DFT results

| crystal | space group | system | method | result |
|---|---|---|---|---|
| Zn2CoMn | I4/mmm, No. 139 | - | r2SCAN | density of states within about 0.2 eV of the Fermi level 0.280 states/eV per atom; mean Fermi velocity 7.004 10⁵ m/s; spin polarisation near the Fermi level -8.94 %; elastic constant C11 138.6 GPa; elastic constant C12 176.8 GPa; elastic constant C13 90.56 GPa |
| BaCuTe2 | P4/nmm | +0.5% biaxial strain in the (001) plane | PBEsol | density of states within about 0.2 eV of the Fermi level 0.231 states/eV per atom; energy relative to the unstrained cell 0.490 meV/atom; mean in-plane stress, positive in tension 0.468 GPa |
| LuScSi | I4/mmm | -3% biaxial strain in the (001) plane | rMS-RPBEl | density of states within about 0.2 eV of the Fermi level 1.120 states/eV per atom; energy relative to the unstrained cell 25.46 meV/atom; mean in-plane stress, positive in tension -5.694 GPa |
| FeY2O4 | I4/mmm, No. 139 | - | BEEF-vdW | density of states within about 0.2 eV of the Fermi level 0.316 states/eV per atom; spin polarisation near the Fermi level -56.91 %; largest spin moment on one atom 2.442 μB |
| Sn (tin) | R-3m, No. 166 | - | LDA | density of states within about 0.2 eV of the Fermi level 0.550 states/eV per atom; mean Fermi velocity 12.56 10⁵ m/s |
| MoP2 (molybdenum diphosphide) | Cmc21, No. 36 | uniaxial [100] strain of +1.5%, laterally clamped | HSE06 | density of states within about 0.2 eV of the Fermi level 0.125 states/eV per atom; energy relative to the unstrained cell 3.525 meV/atom; uniaxial stress, positive in tension 5.068 GPa |
| Ta2Au2C | R-3m | - | PBEsol | density of states within about 0.2 eV of the Fermi level 0.510 states/eV per atom; shear modulus (Hill average) 62.66 GPa; Young's modulus (Hill average) 171.0 GPa; elastic constant C11 267.9 GPa; elastic constant C12 163.0 GPa; elastic constant C13 180.6 GPa |
| AlMo4Ti | C2/m, No. 12 | - | BEEF-vdW | density of states within about 0.2 eV of the Fermi level 0.828 states/eV per atom |